DFT results

crystal	symmetry	system	theory	remark	result
Cs2SnTeO6	No. 146	-	LDA	-	one-third of the trace of the high-frequency dielectric tensor 3.222; orientationally averaged refractive index in the long-wavelength limit 1.795; birefringence Δn (ne − no) -0.106
NaLi3Cl2I2	C2	-	r²SCAN+D3(BJ)	-	one-third of the trace of the high-frequency dielectric tensor 2.706; orientationally averaged refractive index in the long-wavelength limit 1.645
Rb3CdH5	No. 140	+0.8% biaxial strain in the (001) plane	r²SCAN+D4	-	one-third of the trace of the high-frequency dielectric tensor 2.891; orientationally averaged refractive index in the long-wavelength limit 1.700; birefringence Δn (ne − no) 0.023
MgHg2WN4	No. 121	-	PBEsol	doubtful	one-third of the trace of the high-frequency dielectric tensor 8.957; orientationally averaged refractive index in the long-wavelength limit 2.993
In2P2S2Te5Se	No. 1	+1% uniaxial strain along [010], other dimensions held	r2SCAN	doubtful	one-third of the trace of the high-frequency dielectric tensor 8.039; orientationally averaged refractive index in the long-wavelength limit 2.835
Ca4Mg2SSe5	No. 12	-	r2SCAN	-	one-third of the trace of the high-frequency dielectric tensor 5.234; orientationally averaged refractive index in the long-wavelength limit 2.288
La4O4BrClI2	I4mm	-	PBEsol	doubtful: it relaxed to a cell whose proportions differ from the given one's by over 8%	one-third of the trace of the high-frequency dielectric tensor 4.892; orientationally averaged refractive index in the long-wavelength limit 2.212; birefringence Δn (ne − no) -0.088
BaTiP2S8	No. 147	+3% biaxial strain in the (0001) plane	r2SCAN	doubtful	one-third of the trace of the high-frequency dielectric tensor 8.671; orientationally averaged refractive index in the long-wavelength limit 2.945